Computed values

model SiOCH: methylated a-SiO₂, 2.8 Si-CH₃ nm⁻², 1.4 OH nm⁻², CF3COOH adsorbed, 1.45 nm² cell
functional: transition-state theory on HSE06-D3(BJ)//r2SCAN+rVV10
remark: not checked against measurements; one patch of a glass that a learned potential made; the slab may have a lower form
Arrhenius activation energy of molecular desorption (250 °C): 0.71 eV
log10 of the rate constant of molecular desorption in s⁻¹ (150 °C): 9.1
log10 of the rate constant of molecular desorption in s⁻¹ (250 °C): 10.7
log10 of the rate constant of molecular desorption in s⁻¹ (350 °C): 11.8
log10 of the rate constant of molecular desorption in s⁻¹ (450 °C): 12.6

non-crystalline Al₂O₃ with 7.2 surface OH groups per square nanometer, dicarbonyl(methylcyclopentadienyl)(nitrosyl)molybdenum adsorbed on a full inhibitor layer of bis(dimethylamino)dimethylsilane (bound by SiMe2(NMe2)2 + H* → SiC4H12N* + C2H7N; 1.8 per nm²), less one molecule per cell,, 1.11 nm² cell
functional: transition-state theory on ωB97M-V//r2SCAN+rVV10
remark: not checked against measurements; one patch of a glass that a learned potential made; the slab has a lower form; with estimated vibrations
Arrhenius activation energy of molecular desorption (250 °C): 1.21 eV
log10 of the rate constant of molecular desorption in s⁻¹ (150 °C): 4.8
log10 of the rate constant of molecular desorption in s⁻¹ (250 °C): 7.6
log10 of the rate constant of molecular desorption in s⁻¹ (350 °C): 9.4

clean ruthenium (0001) surface, (cyclopentadienyl)tris(dimethylamido)hafnium adsorbed on a full inhibitor layer of thiophene (bound by thiophene → C4H4S*; 2.5 per nm²), 1.57 nm² cell
functional: transition-state theory on optB88-vdW//r2SCAN+rVV10
remark: not checked against measurements; with estimated vibrations
Arrhenius activation energy of molecular desorption (250 °C): 1.00 eV
log10 of the rate constant of molecular desorption in s⁻¹ (150 °C): 7.2
log10 of the rate constant of molecular desorption in s⁻¹ (250 °C): 9.5
log10 of the rate constant of molecular desorption in s⁻¹ (350 °C): 11.0

clean cobalt (0001) surface, tricarbonyl(trimethylenemethane)ruthenium adsorbed on a full inhibitor layer of 3-hexyne (bound by hexyne → C6H9* + ½ H2; 3.4 per nm²), less one molecule per cell,, 1.47 nm² cell
functional: transition-state theory on rev-vdW-DF2//r2SCAN+rVV10
remark: not checked against measurements; the reference layer relaxed to a lower form; with estimated vibrations
Arrhenius activation energy of molecular desorption (250 °C): 0.90 eV
log10 of the rate constant of molecular desorption in s⁻¹ (150 °C): 7.7
log10 of the rate constant of molecular desorption in s⁻¹ (250 °C): 9.8
log10 of the rate constant of molecular desorption in s⁻¹ (350 °C): 11.2

clean tungsten (110) surface, MoCl5 adsorbed on a full inhibitor layer of p-toluidine (bound by toluidine → C7H8N* + ½ H2; 2.0 per nm²), 1.48 nm² cell
functional: transition-state theory on optB88-vdW//r2SCAN+rVV10
remark: not checked against measurements; each molecule is taken to wait as the bound ion; the adsorbed precursor is ionized, so this holds only at about one per cell; with estimated vibrations
Arrhenius activation energy of molecular desorption (400 °C): 2.64 eV
log10 of the rate constant of molecular desorption in s⁻¹ (250 °C): -8.6
log10 of the rate constant of molecular desorption in s⁻¹ (400 °C): -2.9
log10 of the rate constant of molecular desorption in s⁻¹ (550 °C): 0.7

amorphous Si3N4 with 4.3 NH2 and 4.3 NH per nm², diethyl disulfide adsorbed, 1.16 nm² cell
functional: transition-state theory on r2SCAN+rVV10
remark: not checked against measurements; one patch of a glass that a learned potential made; the slab has a lower form
Arrhenius activation energy of molecular desorption (250 °C): 0.62 eV
log10 of the prefactor of molecular desorption in s⁻¹ (250 °C): 17.0
log10 of the rate constant of molecular desorption in s⁻¹ (150 °C): 9.6
log10 of the rate constant of molecular desorption in s⁻¹ (250 °C): 11.1
log10 of the rate constant of molecular desorption in s⁻¹ (350 °C): 12.0
log10 of the rate constant of molecular desorption in s⁻¹ (450 °C): 12.7

bare Mo(110), tetrakis(dimethylamido)hafnium adsorbed on a full inhibitor layer of trimethoxy(propyl)silane (bound by Si(nPr)(OMe)3 → SiC5H13O2* + CH2O* + ½ H2; 2.0 per nm²), 1.54 nm² cell
functional: transition-state theory on optB88-vdW//r2SCAN+rVV10
remark: not checked against measurements; with estimated vibrations
Arrhenius activation energy of molecular desorption (250 °C): 0.87 eV
log10 of the rate constant of molecular desorption in s⁻¹ (150 °C): 8.7
log10 of the rate constant of molecular desorption in s⁻¹ (250 °C): 10.7
log10 of the rate constant of molecular desorption in s⁻¹ (350 °C): 12.1

amorphous HfO2 with 6.7 OH per nm², tetrakis(ethylmethylamido)hafnium adsorbed on a full inhibitor layer of butanethiol (bound by BuSH + OH* → C4H9S* + H2O; 3.3 per nm²), less one molecule per cell,, 1.19 nm² cell
functional: transition-state theory on optB88-vdW//r2SCAN+rVV10
remark: not checked against measurements; one patch of a glass that a learned potential made; with estimated vibrations
Arrhenius activation energy of molecular desorption (250 °C): 1.38 eV
log10 of the rate constant of molecular desorption in s⁻¹ (150 °C): 3.9
log10 of the rate constant of molecular desorption in s⁻¹ (250 °C): 7.1
log10 of the rate constant of molecular desorption in s⁻¹ (350 °C): 9.2

non-crystalline TiO₂ with 4.1 surface OH groups per square nanometer, HfCl4 adsorbed on a full inhibitor layer of butylphosphonic acid (bound by BuPO3H2 + OH* → PC4H10O3* + H2O; 3.4 per nm²), less one molecule per cell,, 1.46 nm² cell
functional: transition-state theory on HSE06-D3(BJ)//r2SCAN+rVV10
remark: not checked against measurements; a better pose may have been missed; one patch of a glass that a learned potential made; the reference layer relaxed to a lower form; with estimated vibrations
Arrhenius activation energy of molecular desorption (250 °C): 1.43 eV
log10 of the rate constant of molecular desorption in s⁻¹ (150 °C): 0.2
log10 of the rate constant of molecular desorption in s⁻¹ (250 °C): 3.4
log10 of the rate constant of molecular desorption in s⁻¹ (350 °C): 5.6

(111)-oriented TiN terminated by a full monolayer of NH instead of the next plane of nitrogen, aniline adsorbed, 0.93 nm² cell
functional: transition-state theory on r2SCAN+rVV10
remark: not checked against measurements
Arrhenius activation energy of molecular desorption (250 °C): 0.49 eV
log10 of the prefactor of molecular desorption in s⁻¹ (250 °C): 16.4
log10 of the rate constant of molecular desorption in s⁻¹ (150 °C): 10.5
log10 of the rate constant of molecular desorption in s⁻¹ (250 °C): 11.7
log10 of the rate constant of molecular desorption in s⁻¹ (350 °C): 12.4
log10 of the rate constant of molecular desorption in s⁻¹ (450 °C): 12.9

clean copper (111) surface, tricarbonyl(trimethylenemethane)ruthenium adsorbed on a full inhibitor layer of CF3COOH (bound by CF3COOH → C2O2F3* + ½ H2; 6.1 per nm²), less one molecule per cell,, 1.48 nm² cell
functional: transition-state theory on optB88-vdW//r2SCAN+rVV10
remark: not checked against measurements; with estimated vibrations
Arrhenius activation energy of molecular desorption (250 °C): 0.74 eV
log10 of the rate constant of molecular desorption in s⁻¹ (150 °C): 8.7
log10 of the rate constant of molecular desorption in s⁻¹ (250 °C): 10.4
log10 of the rate constant of molecular desorption in s⁻¹ (350 °C): 11.6